{"compound": "the reaction CH3CNHCH2* → CH3CNHCH* + H* on Ru(10-15)", "method": "optB88-vdW//rev-vdW-DF2", "remark": "not checked against measurements", "ΔEr (each adsorbed species calculated separately) [eV]": -0.21}